transition-state theory on optB88-vdW//r2SCAN+rVV10 (no better than guessing on published processes) gives the initial uptake of triethylaluminium after the inhibitor aniline (100 Pa; a full layer wherever it stays) on W(110) (bare) against a-Si$_3$N$_4$ terminated by NH$_2$ at 4.3 per nm² and NH at 4.3 per nm² (precursor supplied at 10 Pa) (remark: r2SCAN+rVV10 missed its lab check on sticking probabilities; first steps on ideal surfaces, not a film's selectivity; one patch of a glass that a learned potential made; the slab has a lower form; this approach missed its lab check on selectivity; uptake on W(110) may be too high) a log10 of the uptake rate ratio of W(110) to Si$_3$N$_4$ at 150 °C of 0.0 and a log10 of the uptake rate ratio of W(110) to Si$_3$N$_4$ at 250 °C of 0.1.